Calculated properties

NiFe3 (Pmmm, orthorhombic) | MACE-MPA-0 (machine-learned potential) (remark: doubtful: it relaxed to a cell whose proportions differ from the given one's by over 8%) | formation energy: 0.1 eV/atom
Cu3BiS4 (I-42m, tetragonal) | GGA-PBEsol | formation energy: -0.3 eV/atom